Simulation summary

## a-InGaZnO₄ at a low density of 5.24 g/cm³, Zn atom (bonded to 4 O; 3.59 Å from the defect) at an O vacancy holding one H (charge +1; as H on metal; the missing O was bonded to 2 Ga and 1 Zn; nearest metals Ga at 1.8 Å, Zn at 2.0 Å, Ga at 2.7 Å, Zn at 3.1 Å and Zn at 3.6 Å)
LAK on r2SCAN geometries results
remark: such values missed their lab check; a learned potential made the glass
quadrupole coupling C_Q of ⁶⁷Zn: -16.6 MHz